formula & symmetry & system & functional & result \\
\hline
Zr2TiN2 & C2/m & (20-1) slab & r2SCAN+rVV10 & vacuum work function 3.07 eV \\
Rb16Hg7TiF32 & P4/mmm & - & r2SCAN0 & ΔHf -2.54 eV per atom \\